Computed values

MACE-MPA-0 (machine-learned potential) gives Sc3MoHf3N8 in R-3m a C44 of 134.1 GPa, a Voigt-Reuss-Hill Poisson ratio ν_VRH of 0.230, a v_L (polycrystal) of 6.943 km/s, a v_t (polycrystal) of 4.111 km/s and an elastic-constant Debye temperature T_D of 594.4 K.
OFR2 gives SrPb2Te3 in P-3m1 a directionally averaged hole effective mass (harmonic mean) of 0.256 mₑ.
SCAN+rVV10 gives Mn3FePb2F12 in C2 a magnetization M of 1.1 μB per atom.
PET-OMat-S (machine-learned potential) gives Ca2NiI in P21/m (remark: without LO-TO splitting) an ω_max(Γ) of 200 1/cm.
PET-OMAD-S (machine-learned potential) gives orthorhombic WMoRuIr5 in Pmm2, No. 25 an E_f of -0.3 eV atom⁻¹.
PET-OMat-S (machine-learned potential) predicts that orthorhombic Co2NiSiO4 in Fmm2, No. 42 has an average volume per atom of 12 Å^3/atom.
WC gives trigonal Hf3TiBi2As2 in P3m1, No. 156 a near-Fermi-level density of states (DOS, window half-width ≈ 0.2 eV) of 0.292 states/eV per atom.
SOGGA11 gives rhombohedral CaRuNi3O8 in R-3m, No. 166 a near-Fermi-level density of states (DOS, window half-width ≈ 0.4 eV) of 0.580 states/eV per atom, a spin polarisation in the vicinity of the Fermi level of 23.50 % and a maximum site-projected spin moment of 1.310 μ_B.